First-principles data

gaseous AlMe2(OiPr), name: isopropoxodimethylaluminium (DMAI) by binary-encounter-Bethe (BEB) theory on Hartree-Fock orbitals with an ωB97M-V threshold (remark: not checked against measurements) -> total electron-impact ionization cross section at 10 eV 0.0423 Å², total electron-impact ionization cross section at 12 eV 0.397 Å², total electron-impact ionization cross section at 15 eV 1.74 Å², total electron-impact ionization cross section at 20 eV 5.88 Å², total electron-impact ionization cross section at 30 eV 11.9 Å², total electron-impact ionization cross section at 50 eV 16.9 Å²
CuCl2(001), reaction Cu(HCOO)* + Cl* + HCOOH(g) → Cu(HCOO)2* + HCl(g) at a top Cu atom (originally bonded to 4 Cl), 1.67 nm² cell by r²SCAN+rVV10 (remark: not checked against measurements; a lower magnetic state may exist; a state may be metastable) -> ligand-uptake reaction energy 0.45 eV
H interstitial near the interfaces of a ZrO2/SiO2/Si(001) gate stack, 6.5 Å into the Si from interface 1, the upper (001) face of Si against SiO2, bonded to 2 Si at charge +1, bonded to 1 Si at charge -1 by HSE (remark: one site in one model; a metastable level; this method missed its lab check; includes rebonding) -> vertical CTL (-1 → 0) referenced to the Si VBM 0.32 eV, relaxation energy after the vertical transition from charge -1 to 0 0.36 eV, configuration-coordinate difference ΔQ between the 0 and -1 charge states 5.0 amu^½ Å
the reaction AlHI2* → AlI2* + H* on Cu(111) by rev-vdW-DF2 (remark: this method missed its lab check) -> E_a from the adsorbed reactant 0.28 eV, transition-state energy referenced to the vapor-phase reactant -1.94 eV
W (Im-3m), Mo on W's site at the coherent twin boundary on (112) by PBEsol on r²SCAN geometries (remark: not checked against measurements) -> segregation energy at the site closest to the fault plane (negative = bound) -0.003 eV, ΔE_seg (most favorable site near the fault, negative = segregation favored) -0.041 eV
amorphous SiO2 with 4.1 OH per nm², reaction [C2H3O2]* + HfCpCl3 → Cl* + [C2H3O2]Hf(C5H5)Cl2 (HfCpCl3 = trichloro(cyclopentadienyl)hafnium) at a full inhibitor layer of acetic acid (bound by AcOH + OH* → C2H3O2* + H2O; 3.4 per nm²), less one molecule per cell,, 1.45 nm² cell by ωB97M-V//r²SCAN+rVV10 (remark: not checked against measurements; an unconfirmed saddle; one patch of a glass that a learned potential made; the slab has a lower form) -> transition-state energy relative to the separated reactants -0.08 eV, ΔE‡ (from the adsorbed state) 0.95 eV
gallium zinc oxide (amorphous, 2 Ga per 1 Zn), O atom (neighbours Ga at 1.91 Å (which has 3 O), Ga at 1.98 Å (4 O), Zn at 2.09 Å (4 O), Zn at 2.28 Å (4 O); 3.56 Å from the defect) at an O vacancy holding one H (charge 0; as H on metal; the missing O was bonded to 2 Ga and 1 Zn; nearest metals Ga at 1.7 Å, Ga at 2.1 Å, Zn at 2.2 Å, Ga at 3.1 Å and Ga at 3.3 Å) by LAK on r²SCAN geometries (remark: a learned potential made the glass; it may ionize in a larger cell; this form is never the stable one in HSE06) -> s-projected atomic spin population (PAW sphere) 0.013 electrons, p-projected spin density integrated over the atomic PAW sphere 0.073 electrons
the reaction 8/3 CoAl(s) + Co(CO)4(g) → 4/3 Al2O3(s) + 11/3 Co(s) + 4 C(s) by RPBE//rev-vdW-DF2 (remark: this method missed its lab check, putting depositions too far uphill) -> electronic energy change of the reaction, ΔE -9.56 eV, Gibbs free energy of reaction at 200 °C and 1 bar partial pressure of each gas -7.69 eV, Gibbs free energy of reaction at 300 °C and 1 bar partial pressure of each gas -7.32 eV, Gibbs free energy of reaction at 400 °C and 1 bar partial pressure of each gas -6.94 eV
W atom inserted into amorphous Ti37Al27C36, geometry-optimized from the largest cavities, site average by r²SCAN (remark: a learned potential made the glass) -> μ(W) at the saddle point, lowest-barrier hop 0.0 μB, nearest-neighbor distance of W at the saddle point of the lowest-barrier hop 2.22 angstrom
aluminum by PBEsol + Boltzmann transport with electron-phonon scattering -> intrinsic (phonon-limited) resistivity ρ at 295 K 2.35 uOhm cm, carrier mean free path of the electrons at 295 K, as the ρλ product over the electron-phonon resistivity 21.4 nm
Ta (Im-3m), in hydrostatic tension by r²SCAN -> stiffness of the softest long-wavelength acoustic mode at 4% mean linear strain 35.8 GPa, stiffness of the softest long-wavelength acoustic mode at 6% mean linear strain 26.9 GPa
germanium-doped ZrO2 in the polar Pca2_1 phase, Ge on 6.25% of cation sites, film orientation (111), biaxial strain -1%, one Zr30Ge2O64 SQS, switching path: uniform, polar ↔ spacer layer swap by r²SCAN+rVV10 (remark: this method missed its lab check; real films switch at far lower fields) -> intrinsic coercive field from the maximum slope of the switching path, forward 5.7 MV/cm, E_c,int from the path's maximum slope, backward direction 5.8 MV/cm
(110) surface of molybdenum with a 2×1 superstructure of oxygen in threefold hollows at half-monolayer coverage, surface O atom (bonded to 3 Mo, and to Ga of the adsorbate; 0.2 Å above the adsorbate-free surface's top heavy atom; one of 2 alike) beside reacted GaEt3 (split into C4H10Ga (on O) and C2H5 (on Mo)), adsorbed at a surface density of 0.89 × 10¹⁴ per cm² by r²SCAN+rVV10 (remark: other products may be lower) -> minimum bond distance r_min(O–Mo) 2.08 angstrom, largest bonded O–Mo distance 2.21 angstrom, oxygen–gallium bond distance to the adsorbate 2.03 angstrom
cleavage of the Hf(SiCl3)Cl2–Cl bond in gas-phase Hf(SiCl3)Cl3 by r²SCAN-D4//ωB97X-D3(BJ) (remark: not checked against measurements) -> bond dissociation energy (BDE) at 0 K 5.47 eV
gas-phase reaction CH3CH2OH + Si(OCH3)(OSiH3)3 → Si(OH)(OSiH3)3 + CH3CH2OCH3, second reactant: a molecular model of a methoxy group; surface modeled: silica by ωB97M-V//ωB97X-D3(BJ) (remark: not checked against measurements) -> ΔH_rxn at 298 K -16.3 kJ mol⁻¹, Gibbs free energy change for the reaction at 100 °C and 1 bar -15.8 kJ mol⁻¹, Gibbs free energy change for the reaction at 200 °C and 1 bar -16.2 kJ mol⁻¹, Gibbs free energy change for the reaction at 300 °C and 1 bar -16.8 kJ mol⁻¹, Gibbs free energy change for the reaction at 400 °C and 1 bar -17.4 kJ mol⁻¹
amorphous In-Zn oxide (In:Zn = 2:1), In atom (neighbours O at 2.09, 2.11 and 2.12 Å; nearest metal Zn at 3.13 Å; 2.4 Å from the defect) with the most spin in its sphere at an O vacancy (charge +1; the missing O was bonded to 1 In and 3 Zn; nearest metals Zn at 1.9 Å, Zn at 2.4 Å, In at 2.4 Å, Zn at 2.5 Å and In at 3.3 Å) by HSE06 on r²SCAN geometries (remark: a learned potential made the glass; this form is never the stable one in HSE06) -> s-projected atomic spin population (PAW sphere) 0.146 electrons, p-projected spin density integrated over the atomic PAW sphere 0.086 electrons, spin-up minus spin-down d occupation in the atom's PAW sphere 0.005 electrons